Simulation summary

We ran PBEsol on rescaled r²SCAN geometries on an unsupported Ø 0.47 nm nanowire with [100] axial orientation, made of orthorhombic dinickel silicide (No. 62) (8 atoms per repeat, as Ni5Si3, 300 K, current along the wire) (remark: not checked against measurements; functionals differ widely on its moments) and found that its ballistic conductance G with a rigid -0.2 eV shift of the Fermi level is 2.27 G₀, its ballistic conductance G with a rigid -0.1 eV shift of the Fermi level is 1.86 G₀, its ballistic conductance G with a rigid +0.1 eV shift of the Fermi level is 1.54 G₀ and its ballistic conductance G with a rigid +0.2 eV shift of the Fermi level is 2.21 G₀. When an unsupported Ø 0.81 nm nanowire with [110] axial orientation, made of cubic Mo3Al (No. 223) (24 atoms per repeat, as Al6Mo18, 300 K, current along the wire) is calculated with PBEsol + non-self-consistent spin-orbit coupling on rescaled r²SCAN geometries (remark: not checked against measurements; functionals differ widely on its moments; its moments gain little, and may vanish with more k-points), the ballistic conductance G with a rigid -0.2 eV shift of the Fermi level is 1.73 G₀, the ballistic conductance G with a rigid -0.1 eV shift of the Fermi level is 2.04 G₀, the ballistic conductance G with a rigid +0.1 eV shift of the Fermi level is 1.73 G₀ and the ballistic conductance G with a rigid +0.2 eV shift of the Fermi level is 1.13 G₀.